Computed values

| formula | symmetry | system | theory | remark | result |
|---|---|---|---|---|---|
| zinc blende ZnSe | No. 216 | Mo_i | r²SCAN with HSE06 band edges | a lower state may be missing; less sure for a partly filled d or f shell; the host's gap may be too narrow | (+2/+1) double donor level above the valence band 1.31 eV; (+2/+1) double donor level below the conduction band 1.11 eV; (+1/0) donor level above the valence band 2.06 eV; (+1/0) donor level below the conduction band 0.36 eV |
| P21/m AuAl(010) with one adsorbed O atom per cell | - | 160 Å² surface cell, cell with β = 92° | DFT (r2SCAN) | not checked against measurements; includes a change of the whole surface's reconstruction; a wider cell would probably scatter more | k∥-conserving fraction of electron reflection 0.74; interband reflection probability of electrons 0.30 |
| isolated neutral Cl–Zn atom pair | - | lowest state found, referenced to the free atoms | scalar-relativistic Hartree-Fock | not checked against measurements | two-body interaction energy at 0.2 Å separation 9618.6 eV; two-body interaction energy at 0.25 Å separation 5984.3 eV; two-body interaction energy at 0.3 Å separation 3861.0 eV; two-body interaction energy at 0.35 Å separation 2593.8 eV; two-body interaction energy at 0.4 Å separation 1819.5 eV; two-body interaction energy at 0.45 Å separation 1327.1 eV |
| gas-phase reaction CH3CH(CH3)NCCHNC(CH3)CH3 → CH3C(CH3)NCHCN + CH3CHCH3 | - | - | a collision-limit estimate on ωB97M-V//PBE0-D3(BJ) with Lindemann falloff | not checked against measurements | log10(k_max / s⁻¹) at 300 °C in 100 Pa N2, with k_max an upper bound on the rate constant 3.6 |
| a-Si:H with 10 at.% H (H12Si108 model) | - | reaction Si-Si + H2 → Si-H + H-Si of one molecule with one Si-Si bond, at one 2.43 Å bond picked for a low product, with the attacked Si bonded to 4 Si, and the leaving Si to 4 Si at angles of 62°, 91° and 119° to the bond | r²SCAN+rVV10 | not checked against measurements; a learned potential made the glass; some cells of the glass have a lower form | energy of the unreacted molecule adjacent to the bond vs. the isolated molecule and guest-free glass 0.23 eV |
| polar orthorhombic (Pca21) Hf0.75Zr0.25O2 with uncompensated vacancies on 4.69% of the O sites | - | stress-free, one quasi-random Hf24Zr8O61 cell | DFT (PBEsol) | not checked against measurements | a 5.229 Å; b-axis length 5.023 Å; c 5.030 Å |
| an adlayer of C6H6 on Mo/N-terminated β-Mo2N(001) | - | 1.08 nm² cell | rev-vdW-DF2 | not checked against measurements; at best metastable in rev-vdW-DF2 | coverage-averaged adsorption energy at 2.8/nm², per adsorbate, negative when stable -1.71 eV |
| a-InGaZnO4 (low density, 4.75 g/cc) | - | O atom (bonded to 2 Ga and 1 Zn; 3.38 Å from the defect) at an O vacancy holding one H (charge +1; as H on metal; the missing O was bonded to 3 In; nearest metals In at 2.0 Å, In at 2.2 Å, In at 2.3 Å, Ga at 3.2 Å and Zn at 3.6 Å) | HSE06 on r²SCAN geometries | such values missed their lab check; a learned potential made the glass | ¹⁷O quadrupole coupling constant (C_Q) 5.85 MHz |
| amorphous Si3N4 film surface with NH2 and NH site densities of 4.3 and 4.3 nm⁻², respectively | - | MoCl5 adsorbed on a full inhibitor layer of CF3C2H4SH (bound by CF3C2H4SH + NH2* → C3H4SF3* + NH3; 3.4 per nm²), lateral cell area 1.16 nm², under 10 Pa of gas | transition-state theory on HSE06-D3(BJ)//r²SCAN+rVV10 | not checked against measurements; one patch of a glass that a learned potential made; the slab has a lower form; with estimated vibrations | common logarithm of the fraction of sites occupied by the intact molecule at equilibrium at 400 °C, disregarding reactions -9.1 |
| Pt11Zr9 | No. 87 | r²SCAN geometry | PBEsol + Boltzmann transport with a constant mean free path | the same calculation in r2SCAN missed its lab check; the mean Hall coefficient's sign depends on the scattering that is assumed | single-band carrier concentration at 295 K from the absolute value of the mean R_H 5.52 ×10²² cm⁻³; μ_H(295 K) per nm of mean free path 0.511 cm²/(V s) |
| amorphous SiO2 with 4.1 OH per nm² | - | RuO4 adsorbed on a full inhibitor layer of pivalic acid (bound by tBuCOOH + OH* → C5H9O2* + H2O; 2.8 per nm²), 1.45 nm² cell | transition-state theory on HSE06-D3(BJ)//r²SCAN+rVV10 | not checked against measurements; one patch of a glass that a learned potential made; the slab has a lower form; with estimated vibrations | Arrhenius activation energy for molecular desorption (250 °C) 0.48 eV; log10(k_des/s⁻¹) for molecular desorption at 150 °C 9.7; log10(k_des/s⁻¹) for molecular desorption at 250 °C 10.8; log10(k_des/s⁻¹) for molecular desorption at 350 °C 11.5 |
| rutile-type TiO2 with 2 substitutional Y on the Ti sublattice and 1 vacancy on the O sublattice per 8-formula-unit cell | - | coherent (101) epitaxy on IrO2, most stable of the configurations tested, P1, ideal rutile setting, single-domain state at 0 K, strain held fixed | r²SCAN+rVV10 with PBEsol's Born charges and ε∞ | this method missed its lab check; the rutile cell is partly reconstructed; the cell is polar, so this may be a frozen ferroelectric's response; undoped rutile TiO2 comes out much too soft | lowest eigenvalue of ε(0) 20.1; intermediate principal static dielectric constant 34.6; static dielectric constant ε_s (largest principal component) 64.3 |
| near-interface Sb_Si defect on a Si DB site (three N neighbors) in the SiO2/Si3N4 stack | - | in the amorphous Si3N4, 2.0 Å away from interface 1 | HISS | one site in one model; shallow levels aren't counted; the defect moves or rebonds away from this site | most stable defect charge state with the Fermi energy at the amorphous Si3N4 valence-band edge 0.00 e; stable defect charge for the Fermi level at the bottom of the conduction band of amorphous Si3N4 -2 e |
| reaction Ti(CH3CH(CH3)O)* → Ti(CH3C(CH3)O)* + H* on Si-terminated C49-TiSi2(021) (axes a < c < b) | - | - | RPBE//rev-vdW-DF2 | the barrier may be too low, as DFT didn't follow the whole path | forward activation barrier from the adsorbed reactant 1.23 eV |
| electron-induced dipolar dissociation of gaseous SiCl2Br into Cl⁻ and SiClBr⁺ | - | - | ωB97M-V//ωB97X-D3(BJ) | not checked against measurements | thermochemical threshold E_th(0 K) 8.59 eV |
| gaseous InH2(NHtBu)⁺ | - | doublet, cation of: (tert-butylamido)dihydridoindium | ωB97X-D3(BJ) | - | ZPVE 4.076 eV |
| Al-terminated RuAl(100) with one Ru atom 1.3 Å below the surface replaced by I | - | - | RPBE on rescaled rev-vdW-DF2 geometries | the same calculation in rev-vdW-DF2 missed its lab check on pure metals; metastable, as the impurity lies over 1 eV lower away from the site | ΔE for host + HI(g) → host with I replacing one Ru + ½ H2(g) + Ru(s) 5.27 eV; energy of the impurity at this site relative to the same kind of site 4.3 Å deep (negative means more stable here) 0.90 eV |
| Mg at the (10-11)[1-210] symmetric tilt grain boundary in hcp Ru | - | 1.52 solute atoms per nm² | DFT (PBEsol) | the same calculation in r2SCAN missed its lab check | lowest segregation energy E_seg,min with respect to the most stable solute site in bulk Ru (negative if bound) -0.32 eV |
| an O vacancy with 2 N in place of 2 O beside it near the interface of amorphous HfO2 on amorphous In2O3 | - | 2.0 Å into the amorphous HfO2 from interface 1 | DFT (r2SCAN) | one site in one model; a lower structure may be missing; includes a wider rearrangement of the stack; not checked against measurements | E_pass (N2 and O2 molecular references, < 0 if exothermic) at E_F = E_midgap of amorphous In2O3 8.08 eV |
| Si(100)-p(2×2) (clean, buckled dimers) | - | C atom (bonded to 3 H and C; one of 2 alike) of intact adsorbed acetone, adsorbate coverage of 0.85 per nm² | HSE06 ΔSCF on r²SCAN+rVV10 geometries | - | C 1s binding energy (referenced to the vacuum level of the adsorbate-free surface, calibrated to one measured line) 289.44 eV |
| 4H-SiC(000-1), with one F on each top C atom | - | etch step F2(g) → F (near the surface, with no covalent bond to it) + F (on its neighbour Si), with the surface's C-Si parted (the first reaction of F2 near the C-Si back bond of (*Si)3CF), 0.98 nm² cell | RPBE//r²SCAN+rVV10 | r2SCAN+rVV10 missed its lab check on barriers; another bond may react more easily; on the hexagonally stacked one of this polytype's two terraces | activation energy from the adsorbed state 1.61 eV; E_TS − E_separated reactants 1.68 eV; barrier height for the reverse reaction 1.35 eV; overall barrier (largest rise from any state to a later one) 1.68 eV |
| free-standing rock-salt (Fm-3m) ZnO(110) slab with 3 cation layers | - | clean surface | r²SCAN+rVV10 | not checked against measurements; it may have no barrier to the lower form; only metastable | mean surface M–(μ_4-O) bond distance 2.11 Å; average q_Bader of surface O bound to 4 cations -1.22 e |
| single Au atom on freestanding monolayer 1H-WS2 with an O_S substitutional defect in the upper face | - | as-landed position, atom supplied from below | r²SCAN+rVV10 | this method missed its lab check | atom height above the monolayer mid-plane -3.86 Å |
| non-polar orthorhombic (Pbcn) HfO2 with Ti on 6.25% of the cation sites | - | clamped to the polar phase's (111) plane at +3% biaxial strain, in its own lowest orientation, one quasi-random Hf30Ti2O64 cell | DFT (PBEsol) | not checked against measurements | smallest pseudocubic lattice constant 4.978 Å; intermediate pseudocubic lattice parameter 5.174 Å; maximum pseudocubic lattice parameter 5.564 Å |
| non-crystalline In–Ga–Zn oxide with [In]:[Ga]:[Zn] = 5:1:3 | - | In atom (bonded to 5 O; 2.96 Å from the defect) at an O vacancy (charge 0; the missing O was bonded to 1 Ga and 2 Zn; nearest metals Ga at 1.6 Å, Zn at 1.7 Å, Zn at 1.8 Å, In at 3.0 Å and Ga at 3.4 Å) | DFT (r2SCAN) | such values missed their lab check, which had only other elements; a learned potential made the glass | ¹¹⁵In NMR quadrupolar coupling parameter C_Q 302 MHz; EFG asymmetry parameter η 0.15 |
| the reaction WHCp2* → WCp2* + H* on W(110) | - | - | r²SCAN+rVV10//rev-vdW-DF2 | the same calculation in rev-vdW-DF2 missed its lab check | forward activation barrier from the adsorbed reactant 0.14 eV |
| Cu | Fm-3m | free-standing 0.21 nm thick (111) film, 1 atomic layer, 300 K, current along [1-21] | DFT (r2SCAN) | not checked against measurements | ballistic conductance per width G/W at -0.2 eV relative to the Fermi level 3.18 G₀/nm; ballistic conductance per width G/W at -0.1 eV relative to the Fermi level 3.23 G₀/nm; ballistic conductance per width G/W at +0.1 eV relative to the Fermi level 3.31 G₀/nm; ballistic conductance per width G/W at +0.2 eV relative to the Fermi level 3.34 G₀/nm |
| wurtzite GaN with Sc on an Ga site and O on an N site, paired, at the 180° domain wall on (21-30) | - | IDB*-type boundary kinked every 2½ cells, advancing by displacement of its kinks, defect in the +1 charge state occupying (0.333, 0.667, 0) and (-0.333, 0.333, 0) of the non-polar parent structure's cell, 87 Å² of wall per defect | HSE06 on r²SCAN+rVV10 geometries | not checked against measurements; uncorrected for its images' field, which can attract the wall | overall energy barrier for the domain wall to pass the defect, easier direction 1.422 eV; ΔE_barrier for the DW to pass the defect, overall, harder direction 1.450 eV |
| gas-phase dissociative electron attachment e⁻ + Mo(EtCp) → Mo⁻ + EtCp | - | - | PBE0-D3(BJ)//ωB97X-D3(BJ) | not checked against measurements | thermochemical threshold E_th(0 K) 1.76 eV |
| beta-Ga2O3 | C2/m | interstitial Cu, in the lowest form on its migration path | DFT (PBEsol) | not checked against measurements | lowest principal value of the defect elastic dipole, q = +1, Fermi energy at the valence-band maximum (expansion positive) 8.8 eV; intermediate principal double-force moment of the defect (elastic dipole, positive = expansive), charge +1, Fermi level at the top of the valence band 10.9 eV; P_max(q = +1, E_F = E_VBM), largest eigenvalue of the elastic dipole tensor (positive = expansion) 14.8 eV |
| dissociation of adsorbed CH3C(CH2)NCCHN into adsorbed CH2C(CH2)NCCHN and an adsorbed H atom on Ni-terminated δ-Ni2Si(100) (axes b < a < c) | - | - | rev-vdW-DF2 | - | carbon-hydrogen distance in the activated complex (bond being broken) 1.61 Å; TS imaginary mode frequency with a frozen slab (absolute value) 851 cm-1; net atomic Bader charges summed over the adsorbate in the transition state -1.26 e; zero-point energy correction to the forward activation energy -0.14 eV |
| tetragonal P42/nmc HfO2 with Gd substituting 6.25% of the cation sites and charge-compensating vacancies on 1.56% of the O sites | - | epitaxially strained to the (001) plane of the polar phase at -3% biaxial strain, in its own lowest-energy orientation, single Hf30Gd2O63 SQS | r²SCAN+rVV10 | - | average Bader charge of Gd 2.21 e; average Bader charge of Hf 2.73 e; average Bader charge of O -1.37 e |